DFT results

r2SCAN+rVV10 predicts that a shorted capacitor of polar (Pca21) HfO2 (001) between V(110) electrodes (8 cation planes thick, bcc V strained to fit the film, abrupt single-domain model, polarization counted from cubic fluorite, planes counted from the interface that the polarization points away from) (remark: not checked against measurements) has a local cation–anion polar displacement normal to the interface at cation plane 2 of 0.27 angstrom, a local cation–anion polar displacement normal to the interface at cation plane 3 of 0.27 angstrom, a local cation–anion polar displacement normal to the interface at cation plane 4 of 0.28 angstrom, a local cation–anion polar displacement normal to the interface at cation plane 5 of 0.28 angstrom, a local cation–anion polar displacement normal to the interface at cation plane 6 of 0.28 angstrom and a local cation–anion polar displacement normal to the interface at cation plane 7 of 0.27 angstrom. r2SCAN+rVV10 gives FE Hf0.5Zr0.5O2(001) (Pca2_1) between Si-terminated MoSi2(001) plates with no voltage across them (8 cation planes thick, ordered alloy, tetragonal MoSi2 strained to fit the film, abrupt single-domain model, polarization counted from cubic fluorite, polarized from bottom to top, with one O moved from the film's outermost layer into the electrode at the bottom interface, one per 53 Å², neutral cell, planes counted from the interface that the polarization points away from) (remark: not checked against measurements) a local cation–anion polar displacement normal to the interface at cation plane 2 of 0.33 angstrom, a local cation–anion polar displacement normal to the interface at cation plane 3 of 0.34 angstrom, a local cation–anion polar displacement normal to the interface at cation plane 4 of 0.34 angstrom, a local cation–anion polar displacement normal to the interface at cation plane 5 of 0.35 angstrom, a local cation–anion polar displacement normal to the interface at cation plane 6 of 0.35 angstrom and a local cation–anion polar displacement normal to the interface at cation plane 7 of 0.37 angstrom. r2SCAN+rVV10 gives the short-circuited ZrB2(0001)/Pca2_1-Hf0.5Zr0.5O2(001)/ZrB2(0001) heterostructure with each electrode terminated by its B plane (8 cation planes thick, ordered alloy, AlB2-type ZrB2 strained to fit the film, abrupt single-domain model, polarization counted from cubic fluorite, planes counted from the interface that the polarization points away from) (remark: not checked against measurements) a local cation–anion polar displacement normal to the interface at cation plane 2 of 0.31 angstrom, a local cation–anion polar displacement normal to the interface at cation plane 3 of 0.33 angstrom, a local cation–anion polar displacement normal to the interface at cation plane 4 of 0.33 angstrom, a local cation–anion polar displacement normal to the interface at cation plane 5 of 0.34 angstrom, a local cation–anion polar displacement normal to the interface at cation plane 6 of 0.35 angstrom and a local cation–anion polar displacement normal to the interface at cation plane 7 of 0.33 angstrom. r2SCAN+rVV10 predicts that the short-circuited NbN(111)/Pca2_1-Hf0.5Zr0.5O2(001)/NbN(111) heterostructure with each electrode terminated by its Nb plane (8 cation planes thick, ordered alloy, rock-salt NbN strained to fit the film, abrupt single-domain model, polarization counted from cubic fluorite, planes counted from the interface that the polarization points away from) (remark: not checked against measurements; an electrode reconstructed) has a local cation–anion polar displacement normal to the interface at cation plane 2 of 0.24 angstrom, a local cation–anion polar displacement normal to the interface at cation plane 3 of 0.26 angstrom, a local cation–anion polar displacement normal to the interface at cation plane 4 of 0.26 angstrom, a local cation–anion polar displacement normal to the interface at cation plane 5 of 0.26 angstrom, a local cation–anion polar displacement normal to the interface at cation plane 6 of 0.26 angstrom and a local cation–anion polar displacement normal to the interface at cation plane 7 of 0.24 angstrom. r2SCAN+rVV10 predicts that a shorted metal-ferroelectric-metal structure of Pca2_1 Hf0.5Zr0.5O2(001) with W(110) as top and bottom electrodes (8 cation planes thick, ordered alloy, bcc W strained to fit the film, abrupt single-domain model, polarization counted from cubic fluorite, with 1/6 O added for each outermost cation at its top interface, polarized toward the top interface, planes counted from the interface that the polarization points away from) (remark: not checked against measurements) has a local cation–anion polar displacement normal to the interface at cation plane 2 of 0.29 angstrom, a local cation–anion polar displacement normal to the interface at cation plane 3 of 0.30 angstrom, a local cation–anion polar displacement normal to the interface at cation plane 4 of 0.31 angstrom, a local cation–anion polar displacement normal to the interface at cation plane 5 of 0.31 angstrom, a local cation–anion polar displacement normal to the interface at cation plane 6 of 0.31 angstrom and a local cation–anion polar displacement normal to the interface at cation plane 7 of 0.31 angstrom. r2SCAN+rVV10 predicts that FE Hf0.5Zr0.5O2(001) (Pca2_1) between Si-terminated CoSi2(001) plates with no voltage across them (8 cation planes thick, ordered alloy, fluorite-type CoSi2 strained to fit the film, abrupt single-domain model, polarization counted from cubic fluorite, with 1 O removed for each outermost cation at its top interface, polarized toward the top interface, planes counted from the interface that the polarization points away from) (remark: not checked against measurements; the electrode is strained by up to 5.1%) has a local cation–anion polar displacement normal to the interface at cation plane 2 of 0.24 angstrom, a local cation–anion polar displacement normal to the interface at cation plane 3 of 0.25 angstrom, a local cation–anion polar displacement normal to the interface at cation plane 4 of 0.24 angstrom, a local cation–anion polar displacement normal to the interface at cation plane 5 of 0.24 angstrom, a local cation–anion polar displacement normal to the interface at cation plane 6 of 0.24 angstrom and a local cation–anion polar displacement normal to the interface at cation plane 7 of 0.22 angstrom. r2SCAN+rVV10 predicts that a shorted capacitor of polar (Pca21) Hf0.5Zr0.5O2 (001) between Mo(110) electrodes (8 cation planes thick, ordered alloy, bcc Mo strained to fit the film, abrupt single-domain model, polarization counted from cubic fluorite, with 1 O removed for each outermost cation at its top interface, polarized toward the top interface, planes counted from the interface that the polarization points away from) (remark: not checked against measurements) has a local cation–anion polar displacement normal to the interface at cation plane 2 of 0.22 angstrom, a local cation–anion polar displacement normal to the interface at cation plane 3 of 0.24 angstrom, a local cation–anion polar displacement normal to the interface at cation plane 4 of 0.24 angstrom, a local cation–anion polar displacement normal to the interface at cation plane 5 of 0.24 angstrom, a local cation–anion polar displacement normal to the interface at cation plane 6 of 0.23 angstrom and a local cation–anion polar displacement normal to the interface at cation plane 7 of 0.22 angstrom. r2SCAN+rVV10 predicts that the short-circuited VN(111)/Pca2_1-ZrO2(001)/VN(111) heterostructure with each electrode terminated by its N plane (film: 8 cation layers, electrodes: rock-salt VN strained to film, model: abrupt and single-domain, P reference: cubic fluorite, layer numbering: from the interface P points away from) (remark: not checked against measurements; the electrode is strained by up to 5.0%; an electrode reconstructed) has a local cation–anion polar displacement normal to the interface at cation plane 2 of 0.31 angstrom, a local cation–anion polar displacement normal to the interface at cation plane 3 of 0.33 angstrom, a local cation–anion polar displacement normal to the interface at cation plane 4 of 0.33 angstrom, a local cation–anion polar displacement normal to the interface at cation plane 5 of 0.34 angstrom, a local cation–anion polar displacement normal to the interface at cation plane 6 of 0.35 angstrom and a local cation–anion polar displacement normal to the interface at cation plane 7 of 0.35 angstrom. r2SCAN+rVV10 gives a shorted metal-ferroelectric-metal structure of Pca2_1 Hf0.5Zr0.5O2(111) with Ru(0001) as top and bottom electrodes (6 cation planes thick, ordered alloy, hcp Ru strained to fit the film, abrupt single-domain model, polarization counted from cubic fluorite, with 1/2 O removed and 1/2 F added for each outermost cation at its top interface, polarized away from the top interface, planes counted from the interface that the polarization points away from) (remark: not checked against measurements) a local cation–anion polar displacement normal to the interface at cation plane 2 of 0.19 angstrom, a local cation–anion polar displacement normal to the interface at cation plane 3 of 0.19 angstrom, a local cation–anion polar displacement normal to the interface at cation plane 4 of 0.19 angstrom, a local cation–anion polar displacement normal to the interface at cation plane 5 of 0.19 angstrom and a local cation–anion polar displacement normal to the interface at cation plane 6 of 0.24 angstrom. r2SCAN+rVV10 predicts that the short-circuited TiN(111)/Pca2_1-Hf0.5Zr0.5O2(001)/TiN(111) heterostructure with each electrode terminated by its Ti plane (8 cation planes thick, ordered alloy, rock-salt TiN strained to fit the film, abrupt single-domain model, polarization counted from cubic fluorite, polarized from bottom to top, with one O moved from the film's outermost layer into the electrode at the bottom interface, one per 79 Å², neutral cell, planes counted from the interface that the polarization points away from) (remark: not checked against measurements; an electrode reconstructed; the vacancy moved or changed its form; the defect is spread over several sites; the film became distorted at an interface) has a local cation–anion polar displacement normal to the interface at cation plane 2 of 0.25 angstrom, a local cation–anion polar displacement normal to the interface at cation plane 3 of 0.26 angstrom, a local cation–anion polar displacement normal to the interface at cation plane 4 of 0.26 angstrom, a local cation–anion polar displacement normal to the interface at cation plane 5 of 0.26 angstrom, a local cation–anion polar displacement normal to the interface at cation plane 6 of 0.26 angstrom and a local cation–anion polar displacement normal to the interface at cation plane 7 of 0.17 angstrom. r2SCAN+rVV10 gives a shorted metal-ferroelectric-metal structure of Pca2_1 HfO2(001) with Ti(0001) as top and bottom electrodes (8 cation planes thick, hcp Ti strained to fit the film, abrupt single-domain model, polarization counted from cubic fluorite, planes counted from the interface that the polarization points away from) (remark: not checked against measurements) a local cation–anion polar displacement normal to the interface at cation plane 2 of 0.26 angstrom, a local cation–anion polar displacement normal to the interface at cation plane 3 of 0.27 angstrom, a local cation–anion polar displacement normal to the interface at cation plane 4 of 0.27 angstrom, a local cation–anion polar displacement normal to the interface at cation plane 5 of 0.28 angstrom, a local cation–anion polar displacement normal to the interface at cation plane 6 of 0.27 angstrom and a local cation–anion polar displacement normal to the interface at cation plane 7 of 0.27 angstrom. r2SCAN+rVV10 gives a shorted metal-ferroelectric-metal structure of Pca2_1 HfO2(001) with Mo(110) as top and bottom electrodes (4 cation planes thick, bcc Mo strained to fit the film, abrupt single-domain model, polarization counted from cubic fluorite, planes counted from the interface that the polarization points away from) (remark: not checked against measurements) a local cation–anion polar displacement normal to the interface at cation plane 2 of 0.30 angstrom and a local cation–anion polar displacement normal to the interface at cation plane 3 of 0.32 angstrom. r2SCAN+rVV10 gives a shorted capacitor of polar (Pca21) Hf0.5Zr0.5O2 (001) between LaO-ended LaNiO3(001) electrodes (8 cation planes thick, ordered alloy, cubic perovskite LaNiO3 strained to fit the film, abrupt single-domain model, polarization counted from cubic fluorite, planes counted from the interface that the polarization points away from) (remark: not checked against measurements; the electrode is strained by up to 6.2%; an electrode reconstructed) a local cation–anion polar displacement normal to the interface at cation plane 2 of 0.28 angstrom, a local cation–anion polar displacement normal to the interface at cation plane 3 of 0.28 angstrom, a local cation–anion polar displacement normal to the interface at cation plane 4 of 0.28 angstrom, a local cation–anion polar displacement normal to the interface at cation plane 5 of 0.28 angstrom, a local cation–anion polar displacement normal to the interface at cation plane 6 of 0.28 angstrom and a local cation–anion polar displacement normal to the interface at cation plane 7 of 0.27 angstrom. r2SCAN+rVV10 predicts that a shorted capacitor of polar (Pca21) Hf0.5Zr0.5O2 (001) between O-ended IrO2(100) electrodes (8 cation planes thick, ordered alloy, rutile IrO2 strained to fit the film, abrupt single-domain model, polarization counted from cubic fluorite, planes counted from the interface that the polarization points away from) (remark: not checked against measurements; the film became distorted at an interface) has a local cation–anion polar displacement normal to the interface at cation plane 2 of 0.09 angstrom, a local cation–anion polar displacement normal to the interface at cation plane 3 of 0.18 angstrom, a local cation–anion polar displacement normal to the interface at cation plane 4 of 0.18 angstrom, a local cation–anion polar displacement normal to the interface at cation plane 5 of 0.18 angstrom, a local cation–anion polar displacement normal to the interface at cation plane 6 of 0.18 angstrom and a local cation–anion polar displacement normal to the interface at cation plane 7 of 0.17 angstrom. r2SCAN+rVV10 gives a shorted Hf0.5Zr0.5O2 FeCAP (Pca21 phase, (001) orientation) with RhAl(110) on both sides (8 cation planes thick, ordered alloy, CsCl-type RhAl strained to fit the film, abrupt single-domain model, polarization counted from cubic fluorite, polarized from bottom to top, with one O vacancy in the outermost layer at the top interface, one per 79 Å², neutral cell, planes counted from the interface that the polarization points away from) (remark: not checked against measurements) a local cation–anion polar displacement normal to the interface at cation plane 2 of 0.30 angstrom, a local cation–anion polar displacement normal to the interface at cation plane 3 of 0.31 angstrom, a local cation–anion polar displacement normal to the interface at cation plane 4 of 0.31 angstrom, a local cation–anion polar displacement normal to the interface at cation plane 5 of 0.32 angstrom, a local cation–anion polar displacement normal to the interface at cation plane 6 of 0.32 angstrom and a local cation–anion polar displacement normal to the interface at cation plane 7 of 0.33 angstrom. r2SCAN+rVV10 predicts that (0001)-oriented wurtzite Al0.67Sc0.33N between short-circuited titanium-terminated TiN(111) electrodes (8 cation planes thick, ordered alloy with zigzag chains of the rarer cation, rock-salt TiN strained to fit the film, abrupt single-domain model, with 1/3 N removed for each outermost cation at its top interface, polarized away from the top interface, planes counted from the interface that the polarization points away from) (remark: not checked against measurements; the electrode is strained by up to 5.6%) has a local cation–anion polar displacement normal to the interface at cation plane 2 of 0.54 angstrom, a local cation–anion polar displacement normal to the interface at cation plane 3 of 0.54 angstrom, a local cation–anion polar displacement normal to the interface at cation plane 4 of 0.54 angstrom, a local cation–anion polar displacement normal to the interface at cation plane 5 of 0.55 angstrom, a local cation–anion polar displacement normal to the interface at cation plane 6 of 0.55 angstrom and a local cation–anion polar displacement normal to the interface at cation plane 7 of 0.54 angstrom. r2SCAN+rVV10 predicts that the Ni(001)/Pca2_1-Hf0.5Zr0.5O2(001)/Ni(001) junction in short circuit (film thickness 8 cation planes, ordered cation arrangement, misfit strain taken up by fcc Ni, sharp interfaces, no domain walls, P measured from cubic fluorite and directed away from the interface at plane 1) (remark: not checked against measurements) has a local cation–anion polar displacement normal to the interface at cation plane 2 of 0.30 angstrom, a local cation–anion polar displacement normal to the interface at cation plane 3 of 0.31 angstrom, a local cation–anion polar displacement normal to the interface at cation plane 4 of 0.31 angstrom, a local cation–anion polar displacement normal to the interface at cation plane 5 of 0.31 angstrom, a local cation–anion polar displacement normal to the interface at cation plane 6 of 0.32 angstrom and a local cation–anion polar displacement normal to the interface at cation plane 7 of 0.34 angstrom.